DFT results

crystal, symmetry, case, method, "nearest-neighbour Mg–As distance, charge state +2 [Å]"
zinc-blende aluminium arsenide, F-43m, Mg interstitial, r²SCAN, 2.50